DFT results

PBE run on anatase-type zirconia (remark: doubtful: it includes the strain energy of another functional's geometry) finished: relative energy E_rel (reference: Pca21 structure) = -20.63 meV per atom
MACE-MPA-0 (machine-learned potential) run on orthorhombic NbZrHf2O8 in Pmm2, -2.4% (010) biaxial strain finished: mean atomic volume = 11 Å^3/atom